Crystal, Space group, System, Theory, Remark, Result
Al2GeO8Sc2, "C2/m, #12", -, GGA-PBEsol, -, energy of formation -2.9 eV per atom
Au2PdSn, R3m, -, HSE03, -, density of states within about 0.2 eV of the Fermi level 0.336 states/eV per atom; mean Fermi velocity 9.605 10⁵ m/s
CdMg2Se5Zn2, "I-4m2, #119", -, GGA-PBEsol, -, energy of formation -0.9 eV per atom
BNb2, "R3m, #160", -, HSE, doubtful: it includes the strain energy of another functional's geometry, energy of formation -0.3 eV per atom
CaCdZn2Te4, R3m, -, HSE, -, calculated band gap 1.7 eV
CsRbLi4As2, Pmm2, -, PET-MAD-S 1.6+D3(BJ) (machine-learned potential), -, shear modulus (Hill average) 14.14 GPa; Young's modulus (Hill average) 34.43 GPa; Poisson's ratio (Hill average) 0.218; longitudinal speed of sound in a polycrystal 3.466 km/s; transverse speed of sound in a polycrystal 2.082 km/s; elastic Debye temperature 233.9 K
tritin tetroxide, "P21/c, #14", [001] axis strained uniaxially by -1%, rVV10, -, "energy relative to the unstrained cell 0.403 meV/atom; uniaxial stress, positive in tension -0.725 GPa"
Al3AsPSb, "Cm, #8", -, SOGGA, -, energy of formation -0.2 eV per atom
Cd3HgSe4, "P3m1, #156", in the Cd3HgS4 lattice, HSE, -, calculated band gap 1.2 eV
Ge3SiTi4Zr4, "I4mm, #107", -, r²SCAN, -, volume 18 Å³ per atom
RbNbSe3, Cmc21, -, PET-OMat-S (machine-learned potential), -, volume 31 Å³ per atom
B19 AuTi, -, -2% (100) biaxial strain, DFT-LDA, doubtful, "energy relative to the unstrained cell 13.30 meV/atom; mean in-plane stress, positive in tension -6.682 GPa"